DFT results

Calculations on Rb2Na2HgP2 [R-3m] with DFT-PBEsol yield an energy of formation of -0.31 eV/atom. With vdW-DF2, we obtain for HgInBr [F4̄3m] a lowest optical phonon at the zone centre (negative if imaginary) of 46.49 cm⁻¹. With rev-vdW-DF2, we obtain for SrRh₂Sn₂ [I4/mmm] (remark: without LO-TO splitting) a top optical phonon of 210 cm-1. With DFT-PBEsol, we obtain for Ti₃NbAl₂C₂ [P3m1] an energy of formation of -0.74 eV/atom. Calculations on Y₂SnS₄ [C2/m] with DFT-r2SCAN yield an energy of formation of -1.81 eV/atom. With PET-MAD-S 1.6 (machine-learned potential), we obtain for BaSrCuGe [R3m] (remark: without LO-TO splitting) a top optical phonon of 166 cm-1. Calculations on thallium lead iodide [I4/mcm] with DFT-PBEsol yield a calculated band gap of 1.39 eV. Experiment gives TlPbI3 (Cmcm) a band gap of 2.3 eV (indirect). With DFT-PBEsol, we obtain for Ba₃La₄Se₉ [R3] a volume of 34.8 Å³/atom. With DFT-r2SCAN, we obtain for MgTlP [P4/nmm] a density of 5.985 g/cm³ and a mean distance from the P site to its 9 nearest neighbours of 3.034 Å. With AM05, we obtain for Ta₂CrIr [P4/mmm] (-2.4% biaxial strain parallel to (001)) a density of states within about 0.2 eV of the Fermi level of 0.654 states/eV per atom and a mean Fermi velocity of 3.617 10⁵ m/s. Calculations on W₂MoGeC₄ [P3m1] with DFT-HSE06 yield a volume of 12.4 Å³/atom. Calculations on Ba3Mg2Cu2P4 [P-3m1] with DFT-HSE06 yield a calculated band gap of 0.83 eV. With DFT-r2SCAN, we obtain for ScZrRhCu [F4̄3m] (+0.75% biaxial strain parallel to (001)) a lowest optical phonon at the zone centre (negative if imaginary) of 76.44 cm⁻¹. Calculations on Mg₂SeTe [P4/mmm] with DFT-HSE06 yield a calculated smallest direct gap of 1.668 eV. Calculations on In₅P₄As [R3m] with DFT (LDA) yield a volume of 25.4 Å³/atom. Calculations on BaSr₂MgSi₂O₈ [P3̄m1] with DFT (LDA) yield an energy of formation of -3.47 eV/atom. With r2SCAN+rVV10, we obtain for AuCoP [P4/nmm] a density of states within about 0.2 eV of the Fermi level of 0.755 states/eV per atom. With DFT-HSE06, we obtain for Ti2W [I4/mmm] (-3% biaxial strain in the (001) plane) a density of states within about 0.2 eV of the Fermi level of 1.100 states/eV per atom, a mean Fermi velocity of 3.583 10⁵ m/s, an energy relative to the unstrained cell of 20.79 meV/atom and a mean in-plane stress, positive in tension of -7.141 GPa. With r2SCAN+rVV10, we obtain for ZrTiS4Br4 [C2] an energy of formation of -1.41 eV/atom. Calculations on MgZnZr₂Bi₂ [Imma] with DFT-PBEsol yield an energy of formation of -0.35 eV/atom. With DFT-HSE06, we obtain for Mg₄SeTe₃ [I4̄2m] a calculated smallest direct gap of 3.091 eV. Calculations on Ag₂RuBr₆ [Fm3̄m] with SevenNet-l3i5 (machine-learned potential) (remark: not the ground state; without LO-TO splitting) yield a top optical phonon of 253 cm-1. Calculations on Sc₂MoO₆ [I4̄2m] with PET-OMat-S (machine-learned potential) yield a lowest optical phonon at the zone centre (negative if imaginary) of 97.13 cm⁻¹. With DFT-HSE06, we obtain for K₄STe [R3̄m] (in the unit cell of Rb₄STe) a calculated band gap of 2.47 eV.